{"compound": "tetragonal Ga3MoNbTi3", "space_group": "P4mm", "method": "rMS-RPBEl", "density of states within about 0.2 eV of the Fermi level [states/eV per atom]": 1.046}
{"compound": "MoRu2Ni", "space_group": "P-6m2", "method": "HSE06", "lowest optical phonon at the zone centre (negative if imaginary) [cm⁻¹]": 110.0}